First-principles data

DFT-r2SCAN run on Cs2LiInF6 in P-3m1, +2.25% shear strain between [11-20] and [0001] finished: theoretical band gap = 6.54 eV